Compound & Symmetry & Theory & Energy of formation [eV/atom] \\
\hline
Re4Cu3C & P-6m2 & r2SCAN & 0.1 \\
C$_{2}$CoLa & #38 & PBE & -0.3 \\
BiNa$_{2}$Pt & #216 & r2SCAN & -0.3 \\
Mn$_{2}$O$_{5}$P & #15 & HSE06 & -2.2 \\
Br$_{3}$NSe$_{2}$ & #11 & r2SCAN+D4 & 0.2 \\
Li3BaCd6 & P6/mmm & r2SCAN & -0.2 \\
CoMgN & #131 & r2SCAN & -0.3 \\
ReRhSi & #62 & r2SCAN & -0.4 \\
MnO$_{6}$Os$_{2}$ & #12 & r2SCAN+U & -1.4 \\
TiWBr6 & P42/m & r2SCAN+U & -1.0 \\
BaCaAlF7 & C2/m & r2SCAN & -4.1 \\
Mg$_{7}$Pb$_{5}$Rb$_{6}$ & #107 & r2SCAN & -0.2 \\
WRhB & Pnma & PBE & -0.3 \\
CsLiMnTe$_{2}$ & #119 & r2SCAN+rVV10 & -1.1 \\
MoNaO$_{6}$Si$_{2}$ & #15 & r2SCAN & -2.6 \\
NbO$_{4}$V & #65 & r2SCAN+U & -2.8 \\